r²SCAN gives ordered CdSe0.5S0.5 (space group P3m1) a formation enthalpy of -0.8 eV/atom.